DFT results

With PBE0-D3(BJ) on r²SCAN+rVV10 geometries, we obtain for the reaction Nb-O + NH3 → Nb-NH2 + H-O of one molecule with one Nb-O bond in amorphous Nb2O5 (at one 2 Å bond picked as typical, with the attacked Nb bonded to 6 O, and the leaving O to 2 Nb at an angle of 148° to the bond) (remark: the same calculation in r2SCAN+rVV10 missed its lab check on reaction energies; a learned potential made the glass; other bonds change too; the search is unsure in glasses with a metal; the attacked bond doesn't fully break) an energy change on reaction, starting from the free gas and the gas-free glass (negative when favoured) of 0.44 eV. With r²SCAN+rVV10//rev-vdW-DF2, we obtain for the dissociation of Ta(NH2)I3* into Ta(NH)I3* and H* on N-terminated ε-TaN(10-11) (remark: this method puts whole depositions too far uphill; a pose with a barely broken bond is lower) an energy change of the surface reaction, each species adsorbed on its own of 0.00 eV. With optB88-vdW//rev-vdW-DF2, we obtain for the surface reaction CH3CH_ads → CH3_ads + CH_ads on Ni2Al3(10-11), Al termination (remark: not checked against measurements) an energy change of the surface reaction, each species adsorbed on its own of -1.04 eV. With r²SCAN+rVV10//rev-vdW-DF2, we obtain for the reaction HCOOH* → HCO* + OH* on Ir(211) precovered with 1.6 hfac per nm² (1.82 nm² cell, hfac: hexafluoroacetylacetonate) (remark: not checked against measurements) an energy change of the surface reaction, each species adsorbed on its own of -0.62 eV. With ωB97M-V//r²SCAN+rVV10, we obtain for the etch step (*N)3Si(NH2) + HCl(g) → (*N)2SiCl(NH2) + *NH (HCl breaking the Si-N back bond) on amorphous Si3N4 with 4.3 NH2 and 4.3 NH per nm² (one Si at the site coordinated before the step to N at 1.73, 1.73, 1.79 and 1.79 Å, 1.16 nm² simulation cell) (remark: not checked against measurements; its edge-sharing tetrahedra may be unusually reactive; one patch of a glass that a learned potential made; one site of one small amorphous model; the surface is metastable, as it has a lower form) an energy of the product relative to the separated reactants of 0.32 eV. Calculations on the reaction WF5* → WF4* + F* (further dissociation; following WF6 → WF5* + F*; the grafted W is bonded to two O of the surface) on clean (-111) facet of monoclinic HfO2 (lateral cell area of 1.31 nm²) with RPBE//r²SCAN+rVV10 (remark: not checked against measurements) yield an E_rxn of -1.20 eV and a reaction energy to the product, at the best site found of -1.91 eV. With rev-vdW-DF2, we obtain for the reaction Hf(CH3)2Cp2* + H* → Hf(CH3)2(Cp)* + CpH* on Hf/N-terminated HfN(100) (remark: this method puts whole depositions too far uphill; an adsorbed state has a lower form, perhaps behind a barrier) an energy change of the surface reaction, each species adsorbed on its own of -1.13 eV. With optB88-vdW//rev-vdW-DF2, we obtain for the Langmuir–Hinshelwood step cyclo[CH(O)CHCHCHCH](a) + O(a) → cyclo[CCHCH(O)CHCH](a) + OH(a) over Rh(100) (remark: not checked against measurements) an energy change of the surface reaction, each species adsorbed on its own of 0.48 eV. Calculations on the reaction Si-C + HBr → Si-Br + H-C of one molecule with one Si-C bond in SiCO glass without hydrogen (carbon content 9 at.%, represented by Si42C10O64) (one representative site: d(Si–C) = 1.85 Å, attacked Si neighbors 3 O + 1 C, leaving C neighbors 4 Si, ∠Si–C–Si = 106°, 114°, 122° from this bond) with PBE0-D3(BJ) on r²SCAN+rVV10 geometries (remark: the same calculation in r2SCAN+rVV10 missed its lab check on reaction energies; the glass is a bond-switching model) yield an energy change on reaction, starting from the free gas and the gas-free glass (negative when favoured) of -0.12 eV. Calculations on the reaction Sc(N(CH3)2)* → Sc(CH3NCH2)* + H* on Sc/Si-terminated ScSi(010) (axes c < a < b) with optB88-vdW//rev-vdW-DF2 (remark: this method puts whole depositions too far uphill) yield an energy change of the surface reaction, each species adsorbed on its own of -0.48 eV. Calculations on the reaction Al(CH3)3I* → Al(CH3)2I* + CH3* on Mo(111) with optB88-vdW//rev-vdW-DF2 (remark: this method puts whole depositions too far uphill) yield an energy change of the surface reaction, each species adsorbed on its own of -1.45 eV. Calculations on the reaction Hf(CH3)2(Cp)* → Hf(CH3)2* + (Cp)* on Si-terminated HfSi(210) (axes b < c < a) with optB88-vdW//rev-vdW-DF2 (remark: this method puts whole depositions too far uphill) yield an energy change of the surface reaction, each species adsorbed on its own of 0.79 eV. Calculations on the etch step (*Ge)(*GeH)GeCl2 → the surface without it + GeCl2(g) (GeCl2 leaving; once the site has reacted with 1 HCl) on H-terminated Ge(110) (one H per surface Ge atom) (1.36 nm² slab model) with rev-vdW-DF2//r²SCAN+rVV10 (remark: not checked against measurements) yield a ΔE_rxn to the adsorbed (pre-desorption) products of -0.03 eV. With rev-vdW-DF2, we obtain for the reaction AlHBr* → AlBr* + H* on Al-terminated D023-ZrAl3(110) (remark: this method puts whole depositions too far uphill) an energy change of the surface reaction, each species adsorbed on its own of 0.10 eV. Calculations on the reaction O-H* + O-SnMe3* → (O)2SnMe2* + CH4 (later ligand exchange; following O-H* + SnMe4 → O-SnMe3* + CH4; the grafted Sn is bonded to one O of the surface) on OH-functionalized amorphous SiO2 (4.1 groups/nm²) (lateral cell size 1.45 nm²) with RPBE//r²SCAN+rVV10 (remark: not checked against measurements; may be largely strain; one patch of a glass that a learned potential made) yield a reaction energy to the separated products of -0.32 eV, a ΔE_rxn to the adsorbed products, prior to product desorption of -0.15 eV and a volatile by-product desorption energy of -0.18 eV. With rev-vdW-DF2, we obtain for the reaction ZrCpCl3* → ZrCpCl2* + Cl* on Si-terminated ZrSi2(021) (axes c < a < b) (remark: this method puts whole depositions too far uphill) an energy change of the surface reaction, each species adsorbed on its own of -1.04 eV.